Si on the Sc sublattice at the Σ3 (112)[1-10] symmetric tilt GB of Cu3Au-structured Al₃Sc, 1 solute atom per 1.64 nm² | RPBE (remark: not checked against measurements) | minimum segregation energy over all sites, relative to a substitutional site in bulk Al₃Sc (negative if bound): -1.80 eV